DFT results

With r2SCAN molecular dynamics, we obtain for one impact of a neutral 25 eV He atom on reorganized amorphous Si3N4 network with fluorine and NH present (normal-incidence trajectory, lateral offset 1.77 Å from H (0.7 Å above top) and 1.30 Å from N (at top), T = 0 K) (remark: not checked against measurements; one trajectory, not a mean; a learned potential made the glass) a reflected He kinetic energy of 13.57 eV, a fraction of incident energy retained by the reflected He of 54.3 %, a polar exit angle θf of scattered He, measured from the normal of 57 ° and a change in flight direction of the He projectile on reflection of 123 °.